DFT results

H3O⁺-mediated hydrolytic cleavage of the Si–Si bond in the silicon model cluster SiH(SiH3)2-SiH3 in aqueous acid, with 3 extra water molecules treated explicitly, 1 mol L⁻¹ etchant, direct pathway involving no adduct / ωB97M-V/C-PCM//B3LYP-D4 (remark: this method missed its lab check; probably too high, as the hydronium must stay beside the bond) / Gibbs energy of the reactant complex relative to the separated reactants (25 °C): 39.7 kJ/mol / Gibbs energy of the transition state relative to the separated reactants (Si-O forms, Si-Si breaks and 2 H transfers, 25 °C): 200.2 kJ/mol / Gibbs energy of the product complex relative to the separated reactants (25 °C): 1.9 kJ/mol
the aqueous cleavage of the Si-O bond of Si(OSiH3)2(OH)-OH (a cluster model of SiO2) by HF, 3 further explicit waters, etchant at 1 mol/L, associative path / PBE0-D3(BJ)/SMD//B3LYP-D4 (remark: this method missed its lab check) / Gibbs energy of the reactant complex relative to the separated reactants (25 °C): 12.5 kJ/mol / Gibbs energy of the first transition state relative to the separated reactants (Si-F forms and H transfer, 25 °C): 57.4 kJ/mol / Gibbs energy of the first intermediate relative to the separated reactants (adduct, 25 °C): 44.4 kJ/mol / Gibbs energy of the second transition state relative to the separated reactants (2 H transfers, 25 °C): 54.8 kJ/mol / Gibbs energy of the second intermediate relative to the separated reactants (adduct, 25 °C): 28.1 kJ/mol / Gibbs energy of the third transition state relative to the separated reactants (Si-O breaks, 25 °C): 41.4 kJ/mol